Calculated properties

Calculations on the band of the Si-H stretch of SiH bonded to Ge and two Si (one mode per cell) at the reacting site before the step SiH2Cl2(g) → SiHCl2* + H* (at two bonded surface atoms (bare Ge and bare Ge)) on Si(110) surface with all other sites capped by H (simulation cell of 1.3 nm²) with PBEsol (remark: not checked against measurements; rough, from few k-points) yield an integrated IR absorption intensity per cell, summed over both in-plane polarisations of 75 km/mol.
With HSE06-D3(BJ)//r²SCAN+rVV10 with a ωB97M-V cluster correction, we obtain for the etch step (*O)SiF3 + SF4(g) → *OSF3 + SiF4(g) (SF4 breaking the last Si-O back bond; once the site has reacted with 2 HF) on amorphous SiO2 with 4.1 OH per nm² (at the Si that starts bonded to F at 1.56, F at 1.57, F at 1.57 and O at 1.60 Å, whose 1.60 Å bond breaks, 1.45 nm² cell) (remark: not checked against measurements; a better way to the gas may need less; one patch of a glass that a learned potential made; one site of one small amorphous model; the surface is metastable, as it has a lower form) a desorption energy of the gas-phase product of 0.41 eV.
Calculations on Ce-doped t-Hf0.5Zr0.5O2 (P42/nmc, 3.12% Ce on cation sites) (zero external stress, random alloy modelled by one Zr16Hf15CeO64 SQS) with r²SCAN+rVV10 yield an effective coordination number of oxygen of 3.3 and a mean bond length around O of 2.152 Å.
Calculations on interstitial Ga in indium gallium zinc oxide (InGaZnO4) in P2/m (no cation disorder, net spin moment 1 μB in charge state +2 and 0 μB in charge state +1, charge state +1 being a metastable configuration) with DD-r²SCAN (remark: one charge is never the lowest (negative U); the same atoms are lower as another defect; such values missed their lab check) yield a Franck–Condon relaxation energy in charge state +2 after a vertical transition from charge state +1 of 0.99 eV, a Huang–Rhys S of the final charge state +2 after a vertical transition at the geometry of charge state +1 of 20, an effective phonon energy ħΩ in charge state +2, along the +2/+1 configuration coordinate of 44 meV, a Franck–Condon relaxation energy in charge state +1 after a vertical transition from charge state +2 of 0.71 eV, a Huang–Rhys S of the final charge state +1 after a vertical transition at the geometry of charge state +2 of 15 and an effective phonon energy ħΩ in charge state +1, along the +2/+1 configuration coordinate of 40 meV.
Calculations on the aqueous cleavage of the Si-N bond of Si(CH3)3-NHSiH3 (a cluster model of SiCN) by HF with H3O⁺ (3 further explicit waters, etchant at 1 mol/L, its parts already together, direct path with no adduct) with ωB97M-V/SMD//B3LYP-D4 (remark: this method missed its lab check) yield an electronic complexation energy (reactant complex minus separated reactants) of -72.3 kJ/mol, an electronic energy of the transition state relative to the separated reactants (Si-F forms, Si-N breaks and H transfer) of -50.1 kJ/mol and an electronic energy of the product complex relative to the isolated reactants of -131.6 kJ/mol.
With r2SCAN, we obtain for an In atom (bonded to 5 O and 1 H; to 6 O without the defect; 2.04 Å from the defect) at an O vacancy holding one H (charge +1; as H on metal; the missing O was bonded to 2 In and 1 Ga; nearest metals Ga at 1.8 Å, In at 2.1 Å, In at 2.2 Å, Ga at 3.1 Å and Ga at 3.2 Å) in amorphous multicomponent oxide with In, Ga and Zn cations in a mole ratio of 1:3:2 (remark: such values missed their lab check, which had only other elements; a learned potential made the glass; the sign means little, as η is near 1) a ¹¹⁵In NMR quadrupolar coupling parameter C_Q of 126 MHz and an EFG tensor asymmetry of 0.99.
Calculations on Se replacing O in monoclinic gallium sesquioxide (3-coordinated O site shared by two Ga octahedra, 1×10²⁰ uncharged defects per cm³) with r²SCAN + T-matrix and Boltzmann transport (remark: this method missed its lab check) yield an average phonon-defect scattering rate at 1.5 THz of 1.1 ns⁻¹, an average phonon-defect scattering rate at 2 THz of 4.8 ns⁻¹, an average phonon-defect scattering rate at 3 THz of 36 ns⁻¹, an average phonon-defect scattering rate at 4 THz of 93 ns⁻¹ and an average phonon-defect scattering rate at 6 THz of 79 ns⁻¹.
With HSE06, we obtain for F replacing O in zircon-type hafnium(IV) silicate (charge 0, spin 1/2, about Cs symmetry, nucleus: Si with 3 O at 1.61 to 1.62 Å and 1 Si at 2.66 Å, with the most spin) (remark: this charge is never the stable one; the isotropic part lacks core polarization) a ²⁹Si isotropic hf coupling (A_xx + A_yy + A_zz)/3 of -802 MHz and a ²⁹Si anisotropic hyperfine parameter b (with A∥ = a + 2b) of -49.2 MHz.
With r2SCAN, we obtain for AuGa in Pnma (crystal structure from r2SCAN, cell edges b, a, c in order of increasing length) a v_F (Fermi-surface average) of 11.1 ×10⁵ m/s.
With rev-vdW-DF2, we obtain for the reaction CH2N(CH2)CHCH* → CH2NCH2* + C2H2* on Ni-terminated δ-Ni2Si(100) (axes b < a < c) (remark: not checked against measurements) a reaction energy at infinite separation of the adsorbed species of -0.01 eV.
Calculations on an In atom (neighbours O at 2.03, 2.13, 2.17 and 2.35 Å; nearest metal In at 3.00 Å; 2.27 Å from the defect) with the most spin in its sphere at an O vacancy (charge +1; the missing O was bonded to 2 In and 2 Zn; nearest metals In at 2.3 Å, In at 2.3 Å, Zn at 2.7 Å, Zn at 3.1 Å and In at 3.7 Å) in amorphous multicomponent oxide with In, Ga and Zn cations in a mole ratio of 2:1:2 with r2SCAN (remark: not checked against measurements; a learned potential made the glass; it may ionize in a larger cell; this method's Ga and In couplings were 30 to 70% too small in two measured radicals; the isotropic part lacks core polarization; this form is never the stable one in HSE06) yield an A_iso(¹¹⁵In) of 3658 MHz, a ¹¹⁵In hyperfine interaction along the principal axis of weakest coupling of 3600 MHz, a ¹¹⁵In hyperfine coupling tensor principal component (intermediate in magnitude) of 3603 MHz and a principal value of A(¹¹⁵In) with the largest magnitude of 3773 MHz.
Calculations on a pair of neutral Cr and Pt atoms in vacuum (lowest electronic state found, relative to the separated-atom limit) with scalar-relativistic r²SCAN (remark: not checked against measurements; lacks spin-orbit coupling, which matters here) yield an interatomic potential at 1 Å of 144.2 eV, an interatomic potential at 1.1 Å of 87.38 eV, an interatomic potential at 1.2 Å of 53.00 eV, an interatomic potential at 1.3 Å of 31.77 eV, an interatomic potential at 1.4 Å of 18.64 eV and an interatomic potential at 1.5 Å of 10.14 eV.
Calculations on H atom transfer from adsorbed N(CH3)2 to the Si-terminated Mo3Si(110) surface, leaving CH3NCH2* with optB88-vdW//rev-vdW-DF2 (remark: the same calculation in rev-vdW-DF2 missed its lab check) yield a forward activation barrier from the adsorbed reactant of 1.02 eV.
With r²SCAN+rVV10, we obtain for an orthorhombic (Pca2_1) Hf0.5Zr0.5O2(111) ferroelectric capacitor with Ru(0001) electrodes at zero bias (6 cation planes thick, ordered alloy, hcp Ru strained to fit the film, abrupt single-domain model, polarization counted from cubic fluorite, with W in place of all the outermost cations and 1 O added for each outermost cation at its top interface, polarized away from the top interface) (remark: the same calculation in HSE06 missed its lab check; the film became distorted at an interface) an E_C − E_F at the interface that the polarisation points away from of 1.76 eV, an electron barrier height for polarization directed toward the interface of 2.00 eV, a hole SBH at the interface on the tail side of the polarization vector of 2.76 eV and a φ_Bp at the interface where P points from the film into the electrode of 2.53 eV.
With RPBE//rev-vdW-DF2, we obtain for CH3OH* + Br* -> CH3O* + HBr* on Mo (321) (remark: not checked against measurements) a reaction energy at infinite separation of the adsorbed species of 1.08 eV.
With RPBE on rescaled rev-vdW-DF2 geometries, we obtain for oxygen replacing one aluminum atom in the outermost layer of the (110) surface of IrAl terminated by aluminum and iridium (O displaced from the lattice site after relaxation) (remark: the same calculation in rev-vdW-DF2 missed its lab check on pure metals; reference state: a whole plane shifted sideways, so it may depend on the slab's size) an E_segr from a like site at 4.4 Å depth to this site (negative if exothermic) of -2.44 eV.
With PBEsol ΔSCF on r²SCAN+rVV10 geometries, we obtain for a Zn atom (bonded to 2 C) of gaseous diethylzinc (ZnEt2) (isolated, in vacuum) (remark: its lab check passed, but lacked some of these elements) a core-level Zn 2p3/2 binding-energy shift (relative to Zn bonded to 2 C in gaseous ZnMe2) of -0.29 eV.
Calculations on a Si dangling bond (backed by one Ge, one O and one Si) with added H near the interface of HfO2/SiO2 on Si0.5Ge0.5(001) strained to Si (0.6 Å into the Si0.5Ge0.5 from interface 1, the upper (001) face of Si0.5Ge0.5 against SiO2) with HSE06 (remark: one site in one model; a lower structure may be missing; this method missed its lab check) yield a binding energy of H relative to a free H atom (positive if bound), charge state 0 before and after binding of 3.52 eV, an E_b vs. free H atom (E_F = E_V of Si0.5Ge0.5, positive when bound) of 3.52 eV, a H binding energy E_b (free-atom reference, positive if bound, E_F at Si0.5Ge0.5 midgap) of 3.52 eV and an energy released on binding a free H atom with the Fermi level at the bottom of the Si0.5Ge0.5 conduction band of 3.52 eV.
Calculations on (010)-oriented NiSi (Pnma axes, b shortest) with 14.2 hydrogen atoms per square nanometer adsorbed on its previously bare surface (cell area 1.13 nm²) with rev-vdW-DF2//r²SCAN+rVV10 (remark: a rebuilt layer, which a real surface needn't reach; the starting surface has a lower form) yield a vacuum level relative to the Fermi level of 4.96 eV and a Δφ vs. the unmodified surface of 0.09 eV.
With PBEsol on r²SCAN+rVV10 geometries, we obtain for rutile TiO2 with 2 Al for Ti and 1 O vacancy in 16 formula units (lowest arrangement found, (110) film clamped to the lattice of MoO2, space group C2, the ideal rutile cell's axes a ≤ b) (remark: not checked against measurements; the rutile cell can't hold a distortion that may lower it; for one orientation of the dopants) an average aluminum Born charge along a of 3.67 e, a mean Born effective charge Z*_bb of Al of 3.67 e, a mean aluminum Born dynamical charge along c of 3.59 e, an average titanium Born charge along a of 5.07 e, a mean Born effective charge Z*_bb of Ti of 5.07 e and a mean titanium Born dynamical charge along c of 7.03 e.
Calculations on GaI3 adsorbed on hydroxylated α-Al2O3(0001), with 15.3 bridging OH per nm² (coverage 0.73 per nm², intact) with RPBE-D3//r²SCAN+rVV10 (remark: not checked against measurements; counts from the monomer, though the vapour can be largely dimers) yield an adsorption energy (negative if bound) of -1.63 eV.
Calculations on Ni_Si in CoSi(100) (Co/Si-terminated, site depth 0.6 Å) with RPBE on rescaled rev-vdW-DF2 geometries (remark: the same calculation in rev-vdW-DF2 missed its lab check on pure metals; the clean slab may be magnetic) yield an energy change on replacing one Si with Ni (solid Si and ferromagnetic solid Ni reservoirs) of 1.46 eV.
Calculations on an In atom (bonded to 5 O and 1 H; to 6 O without the defect; 2.20 Å from the defect) at interstitial H (charge -1; as H on metal; nearest metals Zn at 1.7 Å, Zn at 1.8 Å, In at 2.2 Å, Zn at 3.3 Å and Zn at 3.3 Å) in a-InZnO (In:Zn = 1:1) with HSE06 on r²SCAN geometries (remark: such values missed their lab check, which had only other elements; a learned potential made the glass; usually not the lowest form at this charge; includes a lasting rearrangement of the glass) yield a ¹¹⁵In NMR quadrupolar coupling parameter C_Q of 63 MHz.
Calculations on polar orthorhombic (Pca21) ZrO2 with Cr on 18.8% of the cation sites and compensating vacancies on 4.69% of the O sites (stress-free, one quasi-random Zr26Cr6O61 cell, single domain, axis 1 the long one and 3 along the polarization as counted from fluorite) with HSE06 (remark: not checked against measurements; the polar phase is strongly distorted) yield an elastic stiffness C44 of 75 GPa, an elastic stiffness C55 of 36 GPa and an elastic stiffness C66 of 82 GPa.
With scalar-relativistic r²SCAN, we obtain for a pair of neutral Rb and Re atoms in vacuum (minimum-energy electronic state among those found) a highest occupied molecular orbital energy at a separation of 0.8 Å of -5.68 eV, a highest occupied molecular orbital energy at a separation of 0.9 Å of -5.50 eV, a highest occupied molecular orbital energy at a separation of 1 Å of -4.85 eV, a highest occupied molecular orbital energy at a separation of 1.1 Å of -5.06 eV, a highest occupied molecular orbital energy at a separation of 1.2 Å of -4.90 eV and a highest occupied molecular orbital energy at a separation of 1.3 Å of -4.41 eV.
Calculations on the gas-phase ion-pair formation e⁻ + Zn(SH) → Zn⁺ + SH⁻ + e⁻ with PBE0-D3(BJ)//ωB97X-D3(BJ) (remark: not checked against measurements) yield a thermodynamic energy threshold E_thr at 0 K of 8.43 eV.
With PBEsol ΔSCF on HSE06 geometries, we obtain for a C atom (bonded to 4 Si at 1.83 to 1.91 Å; 1.9 Å from the defect's centre; 2.3 Å into the 4H-SiC from the interface) at a Si dangling bond (backed by three C) (charge -1; 0.6 Å into the 4H-SiC from the interface) in a stack of SiO2/4H-SiC(11-20) interface (remark: atoms' shifts narrowly missed their lab check; one small model of the interface) a C 1s core-level shift relative to the mean binding energy inside defect-free 4H-SiC of -1.10 eV, a C 1s binding energy shift due to initial-state effects, relative to the line averaged over the 4H-SiC interior before the defect is introduced of -1.14 eV and a screening term in ΔE_B(C 1s), with the mean line inside the defect-free 4H-SiC taken as zero of 0.04 eV.
Calculations on an unsupported (111) film with a thickness of 1.15 nm, made of columbium (Nb) in Im-3m (d = 12 ML, current parallel to [1-21], T = 300 K) with r2SCAN (remark: not checked against measurements; magnetic here, unlike the bulk, perhaps spuriously; functionals differ widely on its moments) yield a width-normalised Sharvin conductance G_Sh/W of 5.11 G₀/nm, a specific ballistic conductance G_b/A of 0.344 ×10¹⁵ S/m², a ballistic conductance per area normalized to the bulk value of 0.185, a conductivity ratio σ/σ_bulk assuming equal, constant relaxation times of 0.0592 and a ballistic conductance fraction max(G↑, G↓)/(G↑ + G↓) of 50 %.
Calculations on a single F-for-O substitution in an amorphous oxide with cation composition In:Ga:Zn = 3:1:1 (O site originally coordinated by two Ga (1.85, 1.95 Å) and one In (2.16 Å), Fermi level at the CBM, referenced to ½F2 and ½O2) with HSE06 (relaxed in HSE06) (remark: a learned potential made the glass; not checked against measurements; one site in one model) yield a formation energy at charge +1 of -2.06 eV and a formation energy at charge -1 of 0.99 eV.
Calculations on a single Ru adatom on one layer of pseudomorphic Rh on Ru(0001) with transition-state theory on RPBE with r²SCAN+rVV10's prefactor (remark: not checked against measurements; the added element's arrangement is assumed) yield a hop frequency per pathway in the easiest direction at 25 °C of 6.2e+08 s⁻¹, a hop frequency per pathway in the easiest direction at 100 °C of 3.2e+09 s⁻¹, a hop frequency per pathway in the easiest direction at 250 °C of 2e+10 s⁻¹ and a hop frequency per pathway in the easiest direction at 400 °C of 5.6e+10 s⁻¹.
Calculations on the reaction Hf* + 4 F* + 3 Al(CH3)3(g) → Hf vacancy + HfF(CH3)3(g) + 3 AlF(CH3)2(g) at a top Hf atom (originally bonded to 6 F) on HfF4(100) facet (cell area 1.52 nm²) with r²SCAN+rVV10 (remark: this method missed its lab check on which materials etch) yield an overall energy of reaction per atom etched of 4.37 eV.
With r²SCAN+rVV10, we obtain for ZrO2:Sc (Pca2₁, 6.25% cation-site substitution, 1.56% of O sites vacant for charge balance) ((111)-oriented film at +3% biaxial strain, single Zr30Sc2O63 special quasirandom structure) (remark: the polar phase is strongly distorted) a crystallographic density of 5.694 g/cm^3 and an effective polar phonon frequency of 246 cm^-1.